DFT results

r2SCAN+SOC run on tetragonal W₂Rh₃Zn(110) surface in P4/mmm, 3.9 Å slab finished: D(E) averaged from about 0.2 eV below to about 0.2 eV above E_F = 1.068 states/eV per atom
HSE06 hybrid DFT run on Ta₂VC₂, (112̄0)-oriented film, thickness t ≈ 9 Å (ordered-cell indices), Hf substitution at the outermost Ta sites finished: D(E) averaged from about 0.2 eV below to about 0.2 eV above E_F = 0.257 states/eV per atom
optB86b-vdW run on tetragonal YAuBi₂(100) surface in P4/nmm, 9.2 Å slab (remark: doubtful) finished: D(E) averaged from about 0.2 eV below to about 0.2 eV above E_F = 0.546 states/eV per atom
HSEsol run on orthorhombic Mg₄La₂PtAg(110) surface in Amm2, 7.8 Å slab finished: D(E) averaged from about 0.2 eV below to about 0.2 eV above E_F = 0.578 states/eV per atom
DFT (PBEsol) run on RuB2 in Pmmn, (100) surface, 5.7 Å film finished: D(E) averaged from about 0.2 eV below to about 0.2 eV above E_F = 0.364 states/eV per atom
DFT-LDA run on PdAu2Sn6, (100) film, about 10 Å thick (on the ordered crystal's own axes), with In for the outermost Sn finished: D(E) averaged from about 0.2 eV below to about 0.2 eV above E_F = 0.391 states/eV per atom
HSE06 hybrid DFT run on tetragonal SrNi₂Ge₂(101) surface in I4/mmm, 11.5 Å slab finished: D(E) averaged from about 0.2 eV below to about 0.2 eV above E_F = 0.437 states/eV per atom
optB88-vdW run on inverse Heusler Fe₂CoSi(110) surface, 3.9 Å slab finished: D(E) averaged from about 0.2 eV below to about 0.2 eV above E_F = 0.989 states/eV per atom, DOS spin polarization near E_F = -31.08 %, largest atomic spin magnetic moment = 2.614 Bohr magnetons
r2SCAN meta-GGA run on LaCoO3 in Pnma, (100) surface, 10.6 Å film finished: D(E) averaged from about 0.2 eV below to about 0.2 eV above E_F = 0.185 states/eV per atom, DOS spin polarization near E_F = -40.07 %, largest atomic spin magnetic moment = 2.199 Bohr magnetons
r2SCAN meta-GGA run on Ta5Pt in Cmmm, (100) surface, 10.0 Å film finished: D(E) averaged from about 0.2 eV below to about 0.2 eV above E_F = 0.920 states/eV per atom
DFT (PBEsol) run on W6Mo in Fmmm, (010) surface, 8.9 Å film (remark: doubtful) finished: D(E) averaged from about 0.2 eV below to about 0.2 eV above E_F = 0.801 states/eV per atom
HSE06 hybrid DFT run on tetragonal Y₃Ru₂Au(110) surface in P4/mmm, 12.0 Å slab (remark: doubtful) finished: D(E) averaged from about 0.2 eV below to about 0.2 eV above E_F = 0.515 states/eV per atom
AM05 run on monoclinic Y₃Co₂Sn₃(010) surface in C2/m, 6.5 Å slab finished: D(E) averaged from about 0.2 eV below to about 0.2 eV above E_F = 0.983 states/eV per atom
rev-vdW-DF2 run on Sc2HfPd3Ge3 in Amm2, (010) surface, 11.6 Å film finished: D(E) averaged from about 0.2 eV below to about 0.2 eV above E_F = 0.532 states/eV per atom
DFT-LDA run on MgPd2Sb in Fm-3m, (110) surface, 9.1 Å film (remark: doubtful) finished: D(E) averaged from about 0.2 eV below to about 0.2 eV above E_F = 0.339 states/eV per atom
DFT-LDA run on rock salt NpSe(110) surface, 6.0 Å slab finished: D(E) averaged from about 0.2 eV below to about 0.2 eV above E_F = 4.653 states/eV per atom, DOS spin polarization near E_F = 90.33 %, largest atomic spin magnetic moment = 3.760 Bohr magnetons